Computed values

Zn2TiO4 (210) (space group Pnma, No. 62)
functional: r²SCAN
ionisation energy: 7.38 eV